Calculated properties

Pt$_4$BeZn$_3$ (P4/mmm, no. 123) by r²SCAN → calculated band gap 0.0 eV